Calculated properties

Compound	Case	Functional	Remark	Gallium-69 contact hyperfine constant [MHz]	Dipolar hyperfine coupling T(⁶⁹Ga) (A∥ = A_iso + 2T) [MHz]
GaN	point defect Ga_N, charge 0, spin 1, about C3v symmetry, nucleus: Ga with 4 N at 1.93 to 1.96 Å, 4.98 Å from the atom with the most spin, mean of 6 alike	DD-PBE0 on HSE06 geometries	the isotropic part lacks core polarization	25.2	1.92